Simulation summary

Compound	Symmetry	Case	Theory	Remark	Surface formation energy [J m⁻²]
SrCa2Te3	P-3m1, No. 164	(10-10) slab, 11.8 Å thick	DFT-LDA	doubtful: it includes the strain energy of another functional's geometry	1.0